Simulation summary

formula & symmetry & case & method & vertical relaxation of surface silver (negative towards the centre of the slab) [Å] & vertical relaxation of surface fluorine (negative towards the centre of the slab) [Å] \\
\hline
Ag$_6$MnF$_{12}$ (silver manganese fluoride) & R$\bar{3}$, rhombohedral & (11$\bar{2}$0)-oriented surface, terminated by AgF over AgF and F & r²SCAN & -1.06 & -0.55 \\